| Crystal | Space group | Case | Functional | Remark | Surface energy [J m⁻²] |
|---|---|---|---|---|---|
| trigonal Ga$_2$AlAs$_2$Sb | P3m1 | (11$\bar{2}$0) surface plane, 6.3 Å thick | optB88-vdW | doubtful: it includes the strain energy of another functional's geometry | 0.71 |
| trigonal InBP$_2$ | P3m1 | (11$\bar{2}$0) surface plane, 3.7 Å thick | SevenNet-0 (machine-learned potential) | - | 0.09 |
| B1 LiH | - | (110) surface plane, 7.0 Å thick | PBE+D4 | - | 0.92 |
| monoclinic Au$_3$Cd$_2$ intermetallic | C2/m | (001) surface plane, 9.5 Å thick | PBE | doubtful: it includes the strain energy of another functional's geometry | 0.64 |
| rhombohedral ordered Mg$_{0.4}$Zn$_{0.6}$S$_{0.6}$Se$_{0.4}$ | R3m | (11$\bar{2}$0) surface plane, 7.9 Å thick | PBEsol | - | 0.44 |
| MgBC | P-6m2 | (11-20) surface, 7.1 Å film | PBEsol | - | 1.76 |
| rhombohedral CaMg intermetallic | R$\bar{3}$m | (11$\bar{2}$0) surface plane, 7.4 Å thick | PBE | - | 0.49 |
| tetragonal lithium palladium hydride Li$_2$PdH$_4$ | I4/mmm | (101) surface plane, 3.7 Å thick | LDA | - | 0.33 |
| corundum-type Ti2O3 | R-3c | (0001) surface, 4.6 Å film | MACE-MPA-0 (machine-learned potential) | - | 1.24 |
| Si5C2Ge3 | I-4m2 | (100) surface, 5.4 Å film | optB88-vdW | doubtful: it includes the strain energy of another functional's geometry | 1.32 |
| rhombohedral ordered In$_{0.8}$Ga$_{0.2}$P$_{0.6}$Sb$_{0.4}$ | R3m | (11$\bar{2}$0) surface plane, 4.3 Å thick | PBE | doubtful: it includes the strain energy of another functional's geometry | 0.32 |
| cubic NiP2 | Pa-3 | (001) surface, 8.1 Å film | PBEsol | - | 1.26 |
| tetragonal BiCuSeO | P4/nmm | (100) surface plane, 5.8 Å thick | vdW-DF-cx | doubtful: it includes the strain energy of another functional's geometry | 0.88 |
| tetragonal rutile SnO$_2$ | - | (001) surface plane, 4.8 Å thick | PBE+D3 | - | 2.13 |
| orthorhombic titanium nickel germanide TiNiGe$_2$ | Pmn2$_1$ | (100) surface plane, 7.7 Å thick | LDA | doubtful: it includes the strain energy of another functional's geometry | 1.53 |
| tetragonal ordered Mg$_{0.2}$Zn$_{0.8}$O | I4/mmm | (110) surface plane, 6.4 Å thick | rigid-ion Morse (force field) | - | 1.03 |
| B2 CoAl | Pm$\bar{3}$m | (110) surface plane, 12.0 Å thick | PBE | doubtful: it includes the strain energy of another functional's geometry | 2.11 |
| rhombohedral ordered In$_{0.8}$Ga$_{0.2}$As$_{0.4}$Sb$_{0.6}$ | R3m | (11$\bar{2}$0) surface plane, 6.7 Å thick | PBEsol | - | 0.49 |
| tetragonal Ca$_2$CuO$_2$Cl$_2$ | I4/mmm | (100) surface plane, 5.7 Å thick | PBE | - | 0.95 |
| beta-brass (CuZn) | Pm-3m | (110) surface, 8.4 Å film | LDA | doubtful: it includes the strain energy of another functional's geometry | 1.99 |
| rhombohedral AgAl intermetallic | R$\bar{3}$m | (11$\bar{2}$0) surface plane, 5.8 Å thick | PET-MAD-S 1.6 (machine-learned potential) | - | 1.03 |
| L10 PtMn | - | (110) surface plane, 10.1 Å thick | LDA | not the ground state; doubtful: it includes the strain energy of another functional's geometry | 2.19 |
| orthorhombic tantalum oxide Ta$_2$O$_5$ | Cmmm | (010) surface plane, 13.0 Å thick | PBE | - | 0.66 |
| cubic molybdenum nickel silicide MoNiSi | F$\bar{4}$3m | (110) surface plane, 5.9 Å thick | PBE | - | 1.73 |